Q: What does PBE give for InS2Tl-III?
A: The formation energy per atom is -0.53 eV atom⁻¹.

Task: estimate the r2SCAN+U result for Co3O12Si4 (C2/m, no. 12).
Answer: formation energy per atom -2.38 eV atom⁻¹

Q: What does HSE06 give for AsMg2N3 (Cmc21, no. 36)?
A: The formation energy per atom is -0.46 eV atom⁻¹.

Q: What does r2SCAN+rVV10 give for N2Nb4SSi (P-6m2, no. 187)?
A: The formation energy per atom is -0.93 eV atom⁻¹.

Q: What does HSE06 give for Li2MgS2 (P42/nmc)?
A: The formation energy per atom is -1.46 eV atom⁻¹.

Q: What does r2SCAN give for cubic YHO (F-43m)?
A: The formation energy per atom is -2.50 eV atom⁻¹.

Task: estimate the PBE result for MgWN2 (P63/mmc).
Answer: formation energy per atom -0.80 eV atom⁻¹

Q: What does r2SCAN+rVV10 give for Cl4H4MoN (C2, no. 5)?
A: The formation energy per atom is -0.93 eV atom⁻¹.

Q: What does r2SCAN+rVV10 give for Cs2OSe2Sn (C2/m, no. 12)?
A: The formation energy per atom is -1.34 eV atom⁻¹.

Q: What does r2SCAN+U+rVV10 give for Cl4RbTi (Cmcm, no. 63)?
A: The formation energy per atom is -2.01 eV atom⁻¹.

Task: estimate the r2SCAN+rVV10 result for Au2HgSe2 (P21/m, no. 11).
Answer: formation energy per atom -0.10 eV atom⁻¹

Task: estimate the r2SCAN+U result for Co3KO8Te (R-3m, no. 166) (without spin polarization).
Answer: formation energy per atom -1.30 eV atom⁻¹

Q: What does r2SCAN+rVV10 give for Ruddlesden–Popper Ba3O7Zr2?
A: The formation energy per atom is -3.54 eV atom⁻¹.

Q: What does r2SCANh give for Hf2InNbO8 (P1, no. 1)?
A: The formation energy per atom is -3.14 eV atom⁻¹.

Q: What does PBE give for Cu2ZnZr (Fm-3m, no. 225)?
A: The formation energy per atom is -0.24 eV atom⁻¹.

Q: What does PBE give for YCoIn5 (P4/mmm)?
A: The formation energy per atom is -0.26 eV atom⁻¹.